First-principles data

HSE run on Ni on Hf's site in free-standing monolayer 1T-HfS2 (remark: such sites, shapes and spins missed their lab check) finished: distance from the Ni atom to its nearest neighbour, S (charge 0) = 2.33 Å, Bader charge of the Ni atom (charge 0) = 0.88 e, net spin moment (charge -1) = 1 μB, distance from the Ni atom to its nearest neighbour, S (charge -1) = 2.34 Å, Bader charge of the Ni atom (charge -1) = 0.88 e, net spin moment (charge -2) = 2 μB
RPBE//rev-vdW-DF2 run on Co(cyclo[CCHCHCHCH]) adsorbed on Co/Si-terminated CoSi(100) precovered with 13.7 Si per nm², simulation cell of 1.17 nm² in the surface plane (remark: the same calculation in rev-vdW-DF2 missed its lab check on clean surfaces; the surface itself rearranges) finished: formation energy (against Co(s), CH4(g) and H2(g)) = 6.07 eV, change in adsorption energy from the clean surface (positive if weaker) = -0.52 eV
one-shot HSE06 on r2SCAN+rVV10 orbitals and geometries run on unsupported w-ZnO(0001) film (P6_3mc, 2 cation layers), 2 each of F⁻ and H⁺ adsorbed on the positive and negative surfaces, respectively, per 2×2 cell of 36 Å² (remark: not checked against measurements) finished: surface energy (mean of both faces, relative to the crystal and free HF at 0 K) = 0.24 J/m2, energy relative to the bulk wurtzite (P63mc) phase and free HF at 0 K = 137.7 meV per cation
harmonic transition-state theory on r2SCAN+rVV10//rev-vdW-DF2 run on reaction CO* → C* + O* on Si-terminated CoSi2(111) (remark: the same calculation in rev-vdW-DF2 missed its lab check on barriers; the surface itself rearranges; a much lower path may exist) finished: log10 of the forward rate constant in s⁻¹ (200 °C) = -11.8, log10 of the forward rate constant in s⁻¹ (300 °C) = -7.7, log10 of the forward rate constant in s⁻¹ (400 °C) = -4.8, log10 of the backward rate constant in s⁻¹ (300 °C, per site at unit coverages) = 6.6, log10 of the reaction probability per collision from the gas (300 °C) = -8.9
r2SCAN molecular dynamics run on amorphous SiO2 with 1.4 free OH per nm², one impact of a neutral 35 eV Ar atom, incident along the normal, aimed at a point 0.1 Å from the highest Si atom, on a line that passes 1.28 Å from O at the top and 1.96 Å from H 0.1 Å above the top, slab at 0 K, depths below the host's highest atom, negative above it (remark: one trajectory, not a mean; a learned potential made the glass) finished: kinetic energy of the projectile (at 1 fs) = 35.01 eV, kinetic energy of the projectile (at 6 fs) = 34.85 eV, kinetic energy of the projectile (at 11 fs) = 33.52 eV, kinetic energy of the projectile (at 16.3 fs) = 27.72 eV, kinetic energy of the projectile (at 22.5 fs) = 13.71 eV, kinetic energy of the projectile (at 24 fs) = 9.16 eV
r²SCAN run on lanthanum-doped HfO2 in the polar Pca2_1 phase, La on 6.25% of cation sites with compensating V_O on 1.56% of O sites, ε_biax = -3%, (001) film, one Hf30La2O63 SQS, monodomain, axes: 1 long, 3 along P (P = 0 in fluorite) (remark: not checked against measurements) finished: elastic constant C11 = 435 GPa, elastic constant C22 = 372 GPa, elastic constant C33 = 405 GPa, elastic constant C23 = 163 GPa, elastic constant C13 = 153 GPa, elastic constant C12 = 190 GPa
scalar-relativistic MP2 run on an isolated pair of neutral Mn and Cs atoms, lowest electronic state found, classical scattering by the repulsive part of the potential, by centre-of-mass energy (remark: not checked against measurements; less sure, as one determinant describes the pair poorly; far from CCSD(T), as second order isn't enough) finished: momentum-transfer cross section (at 100 eV) = 4.48 Å², momentum-transfer cross section (at 300 eV) = 2.80 Å², momentum-transfer cross section (at 1000 eV) = 1.51 Å², momentum-transfer cross section (at 3000 eV) = 0.793 Å²
ωB97M-V/SMD//B3LYP-D4 run on H3PO4-assisted hydrolysis of the Si–N bond in the silicon nitride cluster model Si(NHSiH3)2(NH2)-NHSiH3 in aqueous solution, microsolvated by 3 extra waters, 1 mol/L etchant, associative route (remark: this method missed its lab check; the change with temperature is unreliable; probably overstates the barrier, as another protonated group would leave first; another path, with a much lower barrier, may be taken instead; ωB97M-V's Si-N barriers are far below those from measured etch rates) finished: Gibbs energy barrier at 80 °C (largest rise from the reactants or any minimum reached first, even off the path) = 52.3 kJ/mol, log10 of the Eyring rate per bond in s⁻¹ (80 °C, 1 mol/L of etchant) = 5.1, Gibbs energy barrier at 160 °C (largest rise from the reactants or any minimum reached first, even off the path) = 61.9 kJ/mol, log10 of the Eyring rate per bond in s⁻¹ (160 °C, 1 mol/L of etchant) = 5.5
HSE run on 4H-silicon carbide, nearest-neighbor B_C–V_C pair, 4H polytype, charge 0, spin 1/2, on the quasi-cubic site of C and the quasi-cubic site of C, about C1 symmetry, nucleus: Si with 2 C at 1.87 Å and 1 B at 1.92 Å, 3.23 Å from the atom with the most spin finished: net spin on the atom (in its Voronoi cell) = 0.113 electrons, net s spin on the atom (in its PAW sphere) = 0.010 electrons, net p spin on the atom (in its PAW sphere) = 0.028 electrons, net d spin on the atom (in its PAW sphere) = 0.008 electrons
PBE0-D3(BJ)/SMD//B3LYP-D4 run on the aqueous cleavage of the Sn-O bond of Sn(CH3)(OH)2-OSn(OH)2CH3 (a cluster model of a tin-oxo resist) by oxalic acid, 3 further explicit waters, etchant at 1 mol/L, a path on which the metal first binds the new group (remark: this method missed its lab check; includes the metal's uptake of water; the metal may hold too few waters; forms with a further bridge, which can be much lower, were left out) finished: Gibbs energy of the reactant complex relative to the separated reactants (25 °C) = -22.8 kJ/mol, Gibbs energy of the first intermediate relative to the separated reactants (with the bond whole and a new group other than water on the metal, 25 °C) = -24.2 kJ/mol, Gibbs energy of the second transition state relative to the separated reactants (Sn-O forms, 25 °C) = -12.8 kJ/mol, Gibbs energy of the second intermediate relative to the separated reactants (with the bond whole and a new group other than water on the metal, 25 °C) = -63.6 kJ/mol, Gibbs energy of the third transition state relative to the separated reactants (2 H transfers, 25 °C) = -46.3 kJ/mol, Gibbs energy of the third intermediate relative to the separated reactants (with the bond whole and a new group other than water on the metal, 25 °C) = -64.4 kJ/mol
r2SCAN-D4/SMD//B3LYP-D4 with no outer waters run on aqueous conversion of [Ta(OH)3(H2O)3]²⁺ (distorted octahedral, singlet) to [Ta(OH)3(H2O)4]²⁺ (pentagonal bipyramidal, singlet), equation balanced using liquid H2O (remark: not checked against measurements) finished: standard Gibbs energy change at 25 °C = 12.2 kJ/mol
r2SCAN ΔSCF on r2SCAN+rVV10 geometries run on O(2×2)/Ru(0001) surface with hcp-site O at 1/4 ML coverage, surface O atom (bonded to Ru, and to Si of the adsorbate; 0.8 Å above the adsorbate-free surface's top heavy atom) beside reacted SiH3Cl (split into ClHSi (on O and Ru) and 2 × H (on Ru)), surface coverage 0.99 nm⁻² (remark: its lab check passed, but had no case like this; other products may be lower) finished: core-level O 1s binding energy (from the Fermi level, calibrated to one measured line) = 529.25 eV
ωB97M-V/SMD//B3LYP-D4 run on second transition state in the aqueous cleavage of the Si-O bond of Si(CH3)3-OSiH3 (a cluster model of a low-k organosilicate) by NH3, 3 further explicit waters, etchant at 1 mol/L, associative path; at this point: Si-O breaks finished: Si-O Wiberg bond order (bond to the leaving group) = 0.08, intrinsic atomic orbital charge on the central Si = 1.50 e, intrinsic atomic orbital charge on the leaving O = -1.05 e
harmonic transition-state theory on optB88-vdW//rev-vdW-DF2 run on decomposition CNH* → CN* + H* over MnP-structured RhSi (011), Si termination, axes b < a < c (remark: the same calculation in rev-vdW-DF2 missed its lab check on barriers) finished: log10 of the forward rate constant in s⁻¹ (200 °C) = 6.2, log10 of the forward rate constant in s⁻¹ (300 °C) = 7.6, log10 of the forward rate constant in s⁻¹ (400 °C) = 8.6, log10 of the backward rate constant in s⁻¹ (300 °C, per site at unit coverages) = 3.6
r2SCAN with half a core hole run on amorphous In-Ga-Zn oxide (In:Ga:Zn = 4:1:1), O atom (neighbours Ga at 1.87 Å (which has 5 O), In at 2.10 Å (6 O), In at 2.10 Å (5 O); 2.39 Å from the defect) at an O vacancy (charge +2; the missing O was bonded to 3 In and 1 Zn; nearest metals In at 2.4 Å, In at 2.4 Å, In at 2.5 Å, Zn at 2.5 Å and Zn at 3.2 Å) (remark: such values missed their lab check; a learned potential made the glass) finished: shift of the onset of the O K-edge absorption (relative to the same atom without the defect) = -0.24 eV, shift of the centroid of the O K-edge absorption (relative to the same atom without the defect) = 0.15 eV
r2SCAN ΔSCF run on amorphous In2O3, O atom (neighbours In at 2.06 Å (which has 5 O), In at 2.07 Å (6 O), In at 2.12 Å (6 O)), defect-free, quenched sample 4 (remark: not checked against measurements; a learned potential made the glass) finished: core-level O 1s binding-energy shift (relative to its element's mean in the defect-free film) = -0.46 eV
r2SCAN+rVV10//rev-vdW-DF2 run on the reaction NH2* → NH* + H* on Si-terminated tetragonal MoSi2(112) precovered with 9.7 N per nm², 1.24 nm² cell (remark: the same calculation in rev-vdW-DF2 missed its lab check on clean surfaces' barriers; the surface itself rearranges; the layer has a lower arrangement that the search missed; the barrier may be too high, as the path starts above the reactants' lowest state; may include a further rebuilding of the surface; the barrier may be too low, as DFT didn't follow the whole path) finished: activation barrier from the adsorbed reactant = 2.00 eV
HSE06 on r2SCAN geometries run on amorphous InGaZnO4 (a-InGaZnO4), Ga atom (bonded to 5 O; 4.00 Å from the defect) at an O vacancy holding one H (charge +1; as H on metal; the missing O was bonded to 1 Ga and 3 Zn; nearest metals Zn at 1.8 Å, Zn at 1.9 Å, Zn at 2.6 Å, Ga at 3.0 Å and In at 3.4 Å) (remark: such values missed their lab check; a learned potential made the glass; the sign means little, as η is near 1) finished: quadrupole coupling C_Q of ⁷¹Ga = 11.2 MHz
DFT-LDA run on layered hexagonal phase of AlN with a boron cation fraction of 16.7%, constrained to stay flat, +1% biaxial strain relative to the wurtzite phase's (0001) plane, one Al40B8N48 SQS cell (remark: the same calculation in HSE06 missed its lab check) finished: calculated band gap (counting any defect levels) = 3.21 eV
r2SCAN+rVV10 run on Si0.5Ge0.5(100)-(2×1), with one Cl on each dimer atom, after adsorbing 0.8 O per nm², 1.23 nm² cell (remark: a rebuilt layer, which a real surface needn't reach; one random arrangement of the alloy; this method missed its lab check on level shifts) finished: shift of the vacuum level from the unmodified surface (against the potential deep in the slab) = 0.00 eV
ωB97M-V//ωB97X-D3(BJ) run on gaseous BClBr, name: bromochloroboron finished: adiabatic ionization energy = 7.10 eV
r2SCAN+rVV10 run on bare TiN(100), HfCl4 adsorbed on a full inhibitor layer of aniline (bound by aniline → C6H6N* + ½ H2; 4.5 per nm²), 1.78 nm² cell finished: shortest distance from the molecule's Hf to an inhibitor's C = 2.87 Å, height of the precursor's Hf above the undisturbed layer's top heavy atom = 2.5 Å, net Bader charge of the adsorbed molecule = -0.07 e
r2SCAN+rVV10 run on isolated HF molecule on a freestanding monolayer of hexagonal BN with a four-atom nanopore (one nitrogen atom and its three neighbors missing) whose 6 rim atoms are replaced by oxygen, at the vdW adsorption minimum finished: calculated gap between the filled and empty levels at Γ (in a periodic sheet of 68 atoms) = 5.43 eV
r2SCAN+rVV10 run on non-crystalline Nb2O5, one H2 molecule (remark: not checked against measurements; a learned potential made the glass) finished: solution energy at the lowest site (from the free gas, negative if bound, median over 5 cells) = -0.16 eV, solution energy at the lowest site with zero-point energy (from the free gas, negative if bound, median over 5 cells) = -0.05 eV
GGA-PBEsol run on PrAlO3 (R-3c) finished: static dielectric constant (at 0 K) = 24.2
r2SCAN molecular dynamics run on adsorbate-free Mo(110), one impact of a neutral 25 eV Ar atom, incident along the normal, aimed at a point 0.1 Å from the middle of the widest gap between the top atoms, on a line that passes 1.56 Å from Mo at the top and 1.72 Å from Mo at the top, slab at 0 K (remark: one trajectory, not a mean) finished: greatest depth of the Ar (below the host's highest atom, negative above it) = 0.10 Å, closest approach of the projectile to any Mo atom = 1.79 Å, greatest recoil energy of any of the slab's Mo atoms = 5.41 eV
ωB97M-V//ωB97X-D3(BJ) run on gaseous CoCl2Br, name: bromodichlorocobalt finished: ground-state spin multiplicity = 5
r2SCAN+rVV10//rev-vdW-DF2 run on reaction Ir(CH2CHCHCH2)Cp(g) + 1/2 H2(g) → Ir(s) + CpH(g) + CH2CHCHCH2(g) (remark: this method missed its lab check, putting depositions too far uphill) finished: electronic reaction energy = -0.54 eV, reaction free energy with each gas at 1 bar (200 °C) = -1.09 eV, reaction free energy with each gas at 1 bar (300 °C) = -1.21 eV, reaction free energy with each gas at 1 bar (400 °C) = -1.33 eV
r2SCAN-D4//ωB97X-D3(BJ) run on gaseous SeH(tBu), name: (tert-butyl)hydridoselenium (remark: this method's mean absolute error is over its lab check's limit) finished: vertical ionization energy = 8.49 eV
r²SCAN run on C54 TiSi2 (131) twin boundary with Cl substituting for Ti, solute coverage 1.37 nm⁻², axes a < b < c (remark: not checked against measurements) finished: segregation energy from the same sort of site in bulk TiSi2 (negative if bound) (most stable site) = -1.24 eV
HSE06-D3(BJ)//r2SCAN+rVV10 run on delta-ZnCl2 (100), ligand transfer Cl* + HCOOH → HCOO* + HCl, which hands HCOO to a top Zn atom (originally bonded to 4 Cl), lateral cell area of 1.82 nm² (remark: r2SCAN+rVV10 missed its lab check on barriers; a lower path may exist) finished: activation barrier (from the adsorbed state) = 1.20 eV, transition-state energy (relative to the separated reactants) = 0.79 eV, reverse barrier (from the adsorbed products) = 0.74 eV, overall barrier (largest rise from any state to a later one, desorption included) = 1.20 eV
HSE06 on r2SCAN+rVV10 geometries run on substitutional nitrogen at the O site in the 180° polarization domain wall lying on (100) in Pca2_1 ZrO2, with the tetragonal pattern reversed and the polar layers in register, charge -1, defect at (0.25, 0.75, 0.25) of the non-polar parent's cell, 3-fold O site, one defect per 51 Å² of wall, wall moving with oxygen crossing the cation plane (remark: not checked against measurements) finished: barrier for the same area of wall without the defect = 0.079 eV